Simulation summary

SrCuF₅ [C2/c] was studied in r²SCAN, where its principal EFG component V_zz at the Sr site equals 2.09 ×10²¹ V/m², its electric field gradient asymmetry η at the strontium nucleus equals 0.88, its magnitude of the Sr quadrupole coupling constant equals 15.4 MHz, its highest zero-field quadrupole resonance frequency of the Sr nuclei equals 2.40 MHz, its principal EFG component V_zz at the Cu site equals 8.37 ×10²¹ V/m² and its electric field gradient asymmetry η at the copper nucleus equals 0.86.
Within r²SCAN, Sc2TiCo3 [Cmmm] is found to have a principal EFG component V_zz at the Sc site of 0.55 ×10²¹ V/m², an electric field gradient asymmetry η at the scandium nucleus of 0.79, a magnitude of the Sc quadrupole coupling constant of 2.91 MHz, a highest zero-field quadrupole resonance frequency of the Sc nuclei of 0.581 MHz, a principal EFG component V_zz at the Ti site of 0.99 ×10²¹ V/m² and an electric field gradient asymmetry η at the titanium nucleus of 0.43.
Ti₂(PO₄)₂(SeO₄) [Cc] was studied in r²SCAN, where its principal EFG component V_zz at the Se site equals 3.42 ×10²¹ V/m² and its electric field gradient asymmetry η at the selenium nucleus equals 0.79.
Ba₂Ga₃Si₂ [C2/m] was studied in r²SCAN, where its principal EFG component V_zz at the Ba site equals 1.45 ×10²¹ V/m², its electric field gradient asymmetry η at the barium nucleus equals 0.80, its magnitude of the Ba quadrupole coupling constant equals 8.26 MHz, its highest zero-field quadrupole resonance frequency of the Ba nuclei equals 4.55 MHz, its principal EFG component V_zz at the Si site equals 1.48 ×10²¹ V/m² and its electric field gradient asymmetry η at the silicon nucleus equals 0.59.
Ca₂PtZn₃Ge₄ [P4̄m2] was studied in r²SCAN, where its principal EFG component V_zz at the Ca site equals 0.41 ×10²¹ V/m², its electric field gradient asymmetry η at the calcium nucleus equals 0.78, its magnitude of the Ca quadrupole coupling constant equals 0.404 MHz and its highest zero-field quadrupole resonance frequency of the Ca nuclei equals 0.081 MHz.
Sr₃Zn₂Bi₄ [C2/m] was studied in r²SCAN+rVV10, where its principal EFG component V_zz at the Zn site equals 1.52 ×10²¹ V/m², its electric field gradient asymmetry η at the zinc nucleus equals 0.13, its magnitude of the Zn quadrupole coupling constant equals 4.48 MHz and its highest zero-field quadrupole resonance frequency of the Zn nuclei equals 1.34 MHz.
Within r²SCAN, Zr₂CdIn [Cmmm] is found to have a principal EFG component V_zz at the Zr site of 5.03 ×10²¹ V/m², an electric field gradient asymmetry η at the zirconium nucleus of 0.04, a magnitude of the Zr quadrupole coupling constant of 21.4 MHz, a highest zero-field quadrupole resonance frequency of the Zr nuclei of 6.42 MHz, a principal EFG component V_zz at the Cd site of -7.57 ×10²¹ V/m² and an electric field gradient asymmetry η at the cadmium nucleus of 0.15.
Within r²SCAN, Sc₁₀Bi₃Te₃ [P6̄2m] is found to have a principal EFG component V_zz at the Bi site of 11.4 ×10²¹ V/m², an electric field gradient asymmetry η at the bismuth nucleus of 0.23, a magnitude of the Bi quadrupole coupling constant of 116 MHz, a highest zero-field quadrupole resonance frequency of the Bi nuclei of 19.3 MHz, a principal EFG component V_zz at the Te site of 1.35 ×10²¹ V/m² and an electric field gradient asymmetry η at the tellurium nucleus of 0.68.